Calculated properties

With HSE06 with independent particles, at long wavelengths, we obtain for Sc2O2S [P63/mmc, hexagonal] (wavelength: 589) a HSE06 independent-particle refractive index in the long-wavelength limit of 2.27 and a static birefringence Δn (HSE06, IPA) of 0.032.
With HSE06 with independent particles, at long wavelengths, we obtain for AgZrF6 [P-1, triclinic] (wavelength: 193) a HSE06 independent-particle refractive index in the long-wavelength limit of 1.54 and a static birefringence Δn (HSE06, IPA) of 0.088.
With HSE06 with independent particles, at long wavelengths, we obtain for Mg3NiO4 [R-3m, rhombohedral] (wavelength: 193) a HSE06 independent-particle refractive index in the long-wavelength limit of 1.77 and a static birefringence Δn (HSE06, IPA) of 0.005.
With HSE06 with independent particles, at long wavelengths, we obtain for MgHfO3 [R-3, rhombohedral] (wavelength: 589) a HSE06 independent-particle refractive index in the long-wavelength limit of 1.87 and a static birefringence Δn (HSE06, IPA) of 0.073.